Calculated properties

compound & case & theory & remark & result \\
\hline
amorphous HfSiO$_{4}$ network & reaction Si-O + CH3OH → Si-OCH3 + H-O of one molecule with one Si-O bond, site selected as typical, Si–O distance 1.62 Å, first shell of 4 O for the attacked Si and 2 Si for the leaving O, Si–O–Si = 133° & r2SCAN+rVV10 & barely checked against measurements; a learned potential made the glass; probably about 0.2 eV too low, to judge by coupled cluster on molecules; the search is unsure in glasses with a metal & energy of the activated complex relative to the free gas and the bare glass 1.74 eV; barrier height from the molecule's lowest-energy configuration adjacent to the bond 0.82 eV \\
amorphous TiO2 & reaction Ti-O + CH3OH → Ti-OCH3 + H-O of one molecule with one Ti-O bond, at one 1.96 Å bond picked as typical, with the attacked Ti bonded to 6 O, and the leaving O to 3 Ti at angles of 99° and 102° to the bond & r2SCAN+rVV10 & barely checked against measurements; a learned potential made the glass; other bonds change too; probably about 0.2 eV too low, to judge by coupled cluster on molecules; the search is unsure in glasses with a metal; the attacked bond doesn't fully break & energy of the activated complex relative to the free gas and the bare glass 3.75 eV \\
a-SiO_x with x = 1.5 (simulation cell: Si$_{44}$O$_{66}$) & reaction Si-Si + HCl → Si-Cl + H-Si of one molecule with one Si-Si bond, one typical site, d(Si–Si) = 2.37 Å, attacked Si bound to 3 O + 1 Si, leaving Si to 2 O + 2 Si, ∠(attacked–leaving–neighbor) = 99°, 109°, 117° & rev-vdW-DF2 on r2SCAN+rVV10 geometries & barely checked against measurements; the glass is a bond-switching model; other bonds change too; probably about 0.2 eV too low, to judge by coupled cluster on molecules & energy of the activated complex relative to the free gas and the bare glass 1.93 eV; barrier height from the molecule's lowest-energy configuration adjacent to the bond 1.07 eV \\
a-Si$_{3}$N$_{4}$ with 4.3 NH$_{2}$/nm² and 4.3 NH/nm² & etch step (*N)2(*NH)SiF + HF(g) → (*N)(*NH)SiF2 + *NH (HF breaking the Si-N back bond (to *N)), cleavage of the 1.78 Å bond of the Si initially coordinated by F at 1.61 Å and N at 1.70, 1.78 and 1.82 Å, cell area 1.16 nm² & rev-vdW-DF2//r2SCAN+rVV10 & r2SCAN+rVV10 missed its lab check on barriers; a higher saddle may lie on the way; its edge-sharing tetrahedra may be unusually reactive; one patch of a glass that a learned potential made; one site of one small amorphous model; the surface is metastable, as it has a lower form & TS energy relative to isolated reactants 0.67 eV; backward activation energy E$_{a}$,b 1.77 eV \\
amorphous Si$_{2}$N$_{2}$O surface with 1.7 NH$_{2}$/nm², 3.4 OH/nm² and 3.4 NH/nm² & etch step (*NH)(*O)SiF2 + HCl(g) → (*NH)SiClF2 + *OH (HCl breaking the Si-O back bond; once the site has reacted with 1 HF), at the Si coordinated before reaction to two F (1.58, 1.60 Å), one O (1.62 Å) and one N (1.68 Å), the 1.62 Å bond breaking, 1.18 nm² cell & HSE06-D3(BJ)//r2SCAN+rVV10 & r2SCAN+rVV10 missed its lab check on barriers; a higher saddle may lie on the way; its edge-sharing tetrahedra may be unusually reactive; one patch of a glass that a learned potential made; one site of one small amorphous model; the saddle covers only a later part of the step; the surface is metastable, as it has a lower form & TS energy relative to isolated reactants 1.07 eV \\
amorphous SnO$_{2}$ network & reaction Sn-O + H2 → Sn-H + H-O of one molecule with one Sn-O bond, attack on Sn bonded to 6 O, cleaving one typical 2.03 Å bond to O that links 3 Sn, at 107° and 127° to that bond & r2SCAN on r2SCAN+rVV10 geometries & barely checked against measurements; a learned potential made the glass; probably about 0.2 eV too low, to judge by coupled cluster on molecules; the search is unsure in glasses with a metal; reducing the cations instead may be far more favourable; the attacked bond doesn't fully break & energy of the activated complex relative to the free gas and the bare glass 2.24 eV; barrier height from the molecule's lowest-energy configuration adjacent to the bond 1.76 eV \\
H-saturated diamond(111) with every topmost C atom capped by one H & etch step (*C)3CH + NF2(g) → (*C)3C• + NHF2(g) (NF2• taking H), 0.88 nm² supercell & r2SCAN+rVV10 & this method missed its lab check on barriers; semilocal DFT tends to lower or remove radicals' barriers & TS energy relative to isolated reactants 0.73 eV; ΔE‡_rev (adsorbed products → TS) 0.05 eV \\
amorphous GeSe network & reaction Ge-Ge + NH3 → Ge-NH2 + H-Ge of one molecule with one Ge-Ge bond, at one 2.5 Å bond picked for a low transition state, with the attacked Ge bonded to 4 Ge, and the leaving Ge to 3 Se and 1 Ge at angles of 92°, 93° and 148° to the bond & r2SCAN+rVV10 & barely checked against measurements; a learned potential made the glass; probably about 0.2 eV too low, to judge by coupled cluster on molecules; a higher saddle may lie on the way & energy of the activated complex relative to the free gas and the bare glass 1.36 eV; barrier height from the molecule's lowest-energy configuration adjacent to the bond 0.87 eV \\
α-cristobalite SiO$_{2}$(101) terminated by 4.9 non-geminal single silanol groups per nm² & reaction O-Y(C5H5)2* + O3 → O-Y(C5H5)(C5H5O3)* (oxidant's insertion; following O-H* + YCp3 → O-Y(C5H5)2* + CpH; the grafted Y is bonded to one O and one OH of the surface), surface cell area 1.63 nm² & HSE06-D3(BJ)//r2SCAN+rVV10 & not checked against measurements; one determinant describes ozone poorly & E$_{TS}$ relative to separated reactants -0.07 eV; ΔE‡_rev 1.10 eV \\
amorphous MgSiO$_{3}$ network & reaction Mg-O + NH3 → Mg-NH2 + H-O of one molecule with one Mg-O bond, at one 1.97 Å bond chosen for a low-lying TS, where the attacked Mg has 4 O neighbors and the leaving O has 1 Si and 2 Mg, at 91° and 141° to the bond & PBE0-D3(BJ) on r2SCAN+rVV10 geometries & barely checked against measurements; a learned potential made the glass; other bonds change too; probably about 0.2 eV too low, to judge by coupled cluster on molecules; the search is unsure in glasses with a metal; the attacked bond doesn't fully break & energy of the activated complex relative to the free gas and the bare glass 0.40 eV; barrier height from the molecule's lowest-energy configuration adjacent to the bond 1.45 eV \\
4H-SiC(000-1) with one H on each top C atom & etch step (*Si)3CH + O(g) → (*Si)3C• + OH(g) (O• taking H), surface unit cell of 0.98 nm² & rev-vdW-DF2//r2SCAN+rVV10 & r2SCAN+rVV10 missed its lab check on barriers; on the hexagonally stacked one of this polytype's two terraces; semilocal DFT tends to lower or remove radicals' barriers & transition state energy with respect to the separated reactants -0.63 eV \\
amorphous SiBCN with 8% H (modelled as Si28B24N54C8H10) & reaction B-C + CH3OH → B-OCH3 + H-C of one molecule with one B-C bond, at one 1.6 Å bond picked as typical, with the attacked B bonded to 2 N and 1 C, and the leaving C to 4 B at angles of 108°, 118° and 119° to the bond & PBE0-D3(BJ) on r2SCAN+rVV10 geometries & barely checked against measurements; the glass is a bond-switching model; this glass's gap and easiest reactions may be those of defects; probably about 0.2 eV too low, to judge by coupled cluster on molecules & energy of the activated complex relative to the free gas and the bare glass 1.33 eV; barrier height from the molecule's lowest-energy configuration adjacent to the bond 2.15 eV \\